First-principles data

When an unsupported 5-cation-layer HfO2 (111) slab cleaved from the monoclinic P21/c phase (with 3 adsorbed HCl per face in a 49 Å² surface unit cell) is calculated with r²SCAN on r²SCAN+rVV10 geometries (remark: not checked against measurements), the surface energy (mean of both faces, relative to the crystal and free HCl at 0 K) is 0.16 J/m², the energy relative to the bulk monoclinic (P21/c) phase and free HCl at 0 K is 47.2 meV per cation and the energy change from the bare film (per HCl taken up, negative if favorable) is -1.346 eV.
We ran r²SCAN on r²SCAN+rVV10 geometries on a free-standing (001) slab of tetragonal (P42/nmc) ZrO2 with 6 cation layers (reference cell for hkl: 3.6 × 3.6 × 5.2 Å, O → NH substitutions per face: 2 per 26 Å²) (remark: not checked against measurements) and found that its surface energy (mean of both faces, relative to the crystal and free NH3 and H2O at 0 K) is 2.86 J/m², its energy relative to the bulk monoclinic (P21/c) phase and free NH3 and H2O at 0 K is 849.0 meV per cation, its energy of the crystal that it was cut from relative to the bulk monoclinic (P21/c) phase is 79.8 meV per cation and its energy change from the bare film (per O replaced by NH, taking up NH3 and giving off H2O, negative if favorable) is 1.191 eV.
We ran LDA on r²SCAN+rVV10 geometries on a freestanding (001)-oriented antipolar Pbca Hf0.5Zr0.5O2 thin film with a thickness of 6 cation layers (layered order with alternate Hf and Zr planes, 10.0 × 5.2 × 5.1 Å reference cell for indices, -1.5% biaxial lattice strain, no surface passivation) (remark: not checked against measurements) and found that its surface energy (mean of both faces, relative to the equally strained crystal) is 1.96 J/m², its energy relative to the bulk monoclinic (P21/c) phase without strain is 546.6 meV per cation, its energy of the equally strained crystal that it was cut from relative to the bulk monoclinic (P21/c) phase without strain is 26.1 meV per cation and its magnitude of the difference between its faces' vacuum levels is 0.00 eV.